* breakdown of Ru(CO)₃ already adsorbed on ruthenium (10-15) into Ru(CO)₂* and CO*: rev-vdW-DF2 transition-state Ru–C bond length for the bond being broken 2.19 angstrom, TS imaginary mode frequency with a frozen slab (absolute value) 64 cm⁻¹, net charge on the adsorbate at the saddle point (Bader partitioning) -0.76 e, ZPE correction to the forward barrier -0.03 eV